DFT results

r²SCAN run on As1 Pd72 Si23 (P1) finished: mean atomic volume = 14.6 Å3/atom
r²SCAN run on B3 Ir2(10-13) slab (P63/mmc) finished: specific surface energy = 1.83 J/m^2
r²SCAN run on Bi2 La4 O1 (I4/mmm) finished: mean atomic volume = 30.2 Å3/atom
LDA run on naldrettite (Pd2Sb) finished: mean atomic volume = 16.7 Å3/atom
r²SCAN run on C2 Hf1 Zr3 (P-3m1) finished: electron work function for the energetically most favorable surface orientation and termination in the carbon-rich limit = 3.85 eV
HSE06 run on ZnGaPS (Pmm2) finished: hole Fermi surface complexity factor (HSE06) = 4.0, HSE06 hole effective mass along the lightest direction = 0.16 m_e, HSE06 hole effective mass along the heaviest direction = 8.71 m_e, smallest HSE06 direct gap between the top two valence bands near the band edge = 0.37 eV, assured hole Fermi surface complexity factor (HSE06) = 4.0, assured m*_DOS,h (HSE06) = 0.96 m_e
r²SCAN run on Co2AlSi2 (P-3m1), interstitial Cl (remark: with the framework broken) finished: Cl binding energy (one added atom) = -3.05 eV
the study of adsorption in HSE06 (starting from r2SCAN's structures) run on Nb5 W3(001) slab (P4/mmm) (remark: on one of two sides that nearly tie) finished: O adsorption energy (HSE06) = -2.06 eV, N adsorption energy (HSE06) = -3.08 eV, E_ads(N) − E_ads(O) (HSE06) = -1.019 eV